{"compound": "cubic yttrium sesquioxide", "space_group": "Ia-3, no. 206", "system": "defect pair of N on the O site and the H interstitial, charge -1, spin 1/2, about C1 symmetry, nucleus: H with 1 N at 1.03 Å and 3 Y at 2.37 to 2.53 Å, part of the defect, 2.53 Å from the atom with the most spin", "method": "DD-PBE0 on HSE06 geometries", "remark": "this charge is never the stable one", "isotropic hyperfine constant a of the ¹H nucleus [MHz]": -0.39, "¹H anisotropic hyperfine constant b (A∥ = a + 2b) [MHz]": 0.90, "atomic spin population (Voronoi partitioning) [electrons]": 0.002}